Calculated properties

Calculations on SrCa3Mg4 (P4/mmm) with DFT-PBEsol yield a density of states within about 0.4 eV of the Fermi level of 0.861 states/eV per atom.
Calculations on the point defect La$_\text{Pu}$ in PuRu$_{2}$Si$_{2}$ (I4/mmm) (1 in 5) with DFT (LDA) yield a density of states within about 0.4 eV of the Fermi level of 1.550 states/eV per atom, a spin polarisation near the Fermi level of 65.84 %, a net spin moment of the cell of 20.31 μB and a largest spin moment on one atom of 4.811 μB.
With DFT-PBEsol, we obtain for Fe$_{7}$Pt (Im$\bar{3}$m) a density of states within about 0.4 eV of the Fermi level of 0.793 states/eV per atom, a spin polarisation near the Fermi level of -9.45 % and a largest spin moment on one atom of 2.666 μB.
With DFT-PBEsol, we obtain for the neutral point defect v$_\text{Rh}$ (site 3 of 3) in Ca$_{2}$Rh$_{4}$Sn$_{3}$Sb (P$\bar{4}$m2) (30-atom cell) a density of states within about 0.4 eV of the Fermi level of 0.509 states/eV per atom.
With r²SCAN+rVV10, we obtain for the point defect Zn$_\text{Al}$ (site 1 of 3) in Pd$_{13}$Al$_{9}$ (P$\bar{3}$m1) (1 in 18) a density of states within about 0.4 eV of the Fermi level of 0.307 states/eV per atom.
Calculations on WCrB (Pnma) with hybrid DFT (HSE06) yield a density of states within about 0.4 eV of the Fermi level of 0.445 states/eV per atom.
Calculations on the point defect Ba$_\text{Sr}$ (9-fold site) in Sr$_{4}$Nb$_{3}$O$_{10}$ (I4/mmm) (1 in 8) with r²SCAN-L yield a density of states within about 0.4 eV of the Fermi level of 0.269 states/eV per atom.
With vdW-DF-cx, we obtain for MoReS$_{3}$Te (Pmn2$_{1}$) a density of states within about 0.4 eV of the Fermi level of 0.596 states/eV per atom.
Calculations on RuPd$_{3}$SiGe$_{3}$ (Pm) with vdW-DF-cx yield a density of states within about 0.4 eV of the Fermi level of 0.315 states/eV per atom and an energy of mixing from RuPd3Ge4 and RuPd3Si4 in the Pm structure of 9.729 meV/atom.
Calculations on the neutral point defect v$_\text{Cr}$ in CrCuAl$_{2}$ (P4/mmm) (32-atom cell) with DFT-PBEsol yield a density of states within about 0.4 eV of the Fermi level of 0.524 states/eV per atom, a spin polarisation near the Fermi level of 6.56 %, a net spin moment of the cell of 7.925 μB and a largest spin moment on one atom of 1.483 μB.
Calculations on a neutral Ta vacancy (9-fold site) in Ta3Cu2 (I4/mmm) (25-atom cell) with r²SCAN+SOC yield a density of states within about 0.4 eV of the Fermi level of 0.645 states/eV per atom.
Calculations on bct In with DFT (LDA) yield a density of states within about 0.4 eV of the Fermi level of 0.462 states/eV per atom.
Calculations on AgCuSn (F$\bar{4}$3m) with optPBE-vdW yield a density of states within about 0.4 eV of the Fermi level of 0.367 states/eV per atom.
With TM, we obtain for In$_{12}$GaSn$_{3}$ (P4/mmm) (remark: doubtful) a density of states within about 0.4 eV of the Fermi level of 0.516 states/eV per atom.
With EV93, we obtain for the point defect Si$_\text{Ru}$ in RuB$_{2}$ (Pmmn) (25% Si) a density of states within about 0.4 eV of the Fermi level of 0.335 states/eV per atom.
Calculations on Cu$_{7}$In (Fm$\bar{3}$m) with DFT (LDA) yield a density of states within about 0.4 eV of the Fermi level of 0.266 states/eV per atom.
With SCAN, we obtain for L12 TiPd$_{3}$ (remark: doubtful: the average over energy may be far from the value at the Fermi level itself, and can even change the other way) a density of states within about 0.4 eV of the Fermi level of 0.732 states/eV per atom.
With MS1, we obtain for Au substituting for Ir in D019 WIr3 (P63/mmc) (1 in 18) a density of states within about 0.4 eV of the Fermi level of 0.582 states/eV per atom.
Calculations on Hf substituting for Ti in TiRuAl5 (P4/mmm) (1 in 4) with DFT (LDA) yield a density of states within about 0.4 eV of the Fermi level of 0.425 states/eV per atom.
With HSE03, we obtain for the point defect In$_\text{Ir}$ in IrCoGe$_{4}$ (P4/mmm) (1 in 4) a density of states within about 0.4 eV of the Fermi level of 0.296 states/eV per atom.
Calculations on Hf$_{3}$TaS$_{2}$Se$_{6}$ (P2/m) with OFR2 yield a density of states within about 0.4 eV of the Fermi level of 0.299 states/eV per atom.
With BLYP, we obtain for YPt$_{2}$Ge (Pnma) a density of states within about 0.4 eV of the Fermi level of 0.360 states/eV per atom.
With DFT (LDA), we obtain for the neutral point defect He$_\text{i}$ in LaHfGe$_{3}$ (P6$_{3}$/mmc) (30-atom cell) a density of states within about 0.4 eV of the Fermi level of 0.276 states/eV per atom.
With PBEsol+D3(BJ), we obtain for the point defect Si$_\text{In}$ in rock-salt InAs (Fm$\bar{3}$m) (25% Si) a density of states within about 0.4 eV of the Fermi level of 0.439 states/eV per atom.
With r²SCAN+SOC, we obtain for rock-salt LaSb (Fm$\bar{3}$m) a density of states within about 0.4 eV of the Fermi level of 0.123 states/eV per atom.
Calculations on BaFe$_{2}$Al$_{9}$ (P6/mmm) with HSE12s yield a density of states within about 0.4 eV of the Fermi level of 0.437 states/eV per atom.
With optB86b-vdW, we obtain for the point defect Bi$_\text{Te}$ in Hf$_{3}$S$_{3}$Se$_{2}$Te (P3m1) (1 in 4) a density of states within about 0.4 eV of the Fermi level of 0.217 states/eV per atom.
With DFT (r2SCAN), we obtain for CaPd$_{2}$Au$_{4}$ (I4/mmm) a density of states within about 0.4 eV of the Fermi level of 0.337 states/eV per atom.
With DFT (r2SCAN), we obtain for the neutral point defect v$_\text{Bi}$ in Zr$_{6}$GaBi$_{2}$ (P$\bar{6}$2m) (27-atom cell) a density of states within about 0.4 eV of the Fermi level of 0.625 states/eV per atom.
Calculations on the point defect Sn$_\text{Si}$ in CaZnSi (P6$_{3}$/mmc) (25% Sn) with DFT-PBEsol yield a density of states within about 0.4 eV of the Fermi level of 0.267 states/eV per atom.
With LAK, we obtain for SrMg$_{2}$Rh$_{2}$ (I4/mmm) a density of states within about 0.4 eV of the Fermi level of 0.464 states/eV per atom.
Calculations on Ti$_{5}$Rh$_{4}$Pd (P4/mmm) with optPBE-vdW yield a density of states within about 0.4 eV of the Fermi level of 1.189 states/eV per atom.